First-principles data

formula; system; method; remark; result
hydroxylated monoclinic HfO2(-111), with 2.3 terminal OH and 2.3 bridging OH per nm²; "tetrakis(dimethylamido)hafnium adsorbed on a full inhibitor layer of (dimethylamino)trimethylsilane (bound by SiMe3(NMe2) + H* → SiC3H9* + C2H7N; 3.1 per nm²), 1.31 nm² cell, gas at 10 Pa"; transition-state theory on ωB97M-V//r²SCAN+rVV10; "not checked against measurements; with estimated vibrations"; log10(equilibrium coverage) of the molecularly adsorbed species at 250 °C, as a fraction of sites and with reactions neglected -8.8
TiN (100), bare; "Mo(CO)6 adsorbed on a full inhibitor layer of butanal (bound by butanal → C4H7O* + ½ H2; 5.6 per nm²), 1.78 nm² cell, gas at 10 Pa"; transition-state theory on r²SCAN+rVV10; "not checked against measurements; with estimated vibrations"; log10(equilibrium coverage) of the molecularly adsorbed species at 250 °C, as a fraction of sites and with reactions neglected -8.0
bare W(110); "MoF6 adsorbed on a full inhibitor layer of butanethiol (bound by BuSH → C4H9S* + ½ H2; 6.1 per nm²), less one molecule per cell,, 1.48 nm² cell, gas at 10 Pa"; transition-state theory on rev-vdW-DF2//r²SCAN+rVV10; "not checked against measurements; the inhibitors move aside, over an unknown barrier; the reference layer relaxed to a lower form; with estimated vibrations"; log10(equilibrium coverage) of the molecularly adsorbed species at 400 °C, as a fraction of sites and with reactions neglected 0.0
Ru (0001), bare; "RuO4 adsorbed on a full inhibitor layer of benzenethiol (bound by PhSH → C6H5S* + ½ H2; 1.9 per nm²), less one molecule per cell,, 1.57 nm² cell, gas at 10 Pa"; transition-state theory on r²SCAN+rVV10; "not checked against measurements; with estimated vibrations"; log10(equilibrium coverage) of the molecularly adsorbed species at 250 °C, as a fraction of sites and with reactions neglected 0.0